{"formula": "TiGaO3", "sg": "R3c, no. 161", "xc": "DFT-PBEsol", "formation energy [eV per atom]": -2.3}
{"formula": "MgIn2P2", "sg": "P63/mmc", "xc": "DFT (LDA)", "remark": "doubtful: it includes the strain energy of another functional's geometry", "formation energy [eV per atom]": -0.3}
{"formula": "In6Ga4As3P3Sb4", "sg": "C222", "xc": "AM05", "remark": "doubtful: it includes the strain energy of another functional's geometry", "formation energy [eV per atom]": -0.2}
{"formula": "Mn2Pd6Ag", "sg": "C2/m, no. 12", "xc": "PET-OMat-S (machine-learned potential)", "remark": "not the ground state", "formation energy [eV per atom]": -0.2}